When copper germanium telluride (space group Imm2, orthorhombic) (under biaxial strain of +2% in the (010) plane, other dimensions fixed) is calculated with PET-MAD-S 1.6 (machine-learned potential) (remark: without LO-TO splitting), the highest zone-center phonon is 207 cm-1.
When WPd4 (space group I4/m, tetragonal) is calculated with MACE-MPA-0 (machine-learned potential), the volume is 15.2 Å³/atom.
When Ag2CdGeS2Te2 (space group Fmm2) is calculated with BEEF-vdW, the volume is 29.0 Å³/atom.
We ran DFT (PBEsol) on TiPdB (space group P-3m1, trigonal) and found that its density of states within about 0.2 eV of the Fermi level is 0.378 states/eV per atom, its shear modulus (Hill average) is 104.6 GPa, its Young's modulus (Hill average) is 265.6 GPa, its elastic constant C11 is 379.9 GPa, its elastic constant C12 is 98.28 GPa and its elastic constant C13 is 100.8 GPa.
When EuMn2P2 (space group P-3m1, trigonal) is calculated with DFT (PBEsol), the magnetic moment is 2.07 μB/atom.
We ran DFT (PBEsol) on PdAuZn (space group I4mm, tetragonal) (+1.5% (001) biaxial strain) (remark: without LO-TO splitting) and found that its highest zone-center phonon is 200 cm-1.
When KAg3Se2 (space group P-3m1, trigonal) is calculated with DFT (PBEsol), the electron effective mass is 0.32 m_e.
We ran BEEF-vdW on PdNiGe (space group P4/nmm, tetragonal) and found that its formation energy is -0.43 eV/atom.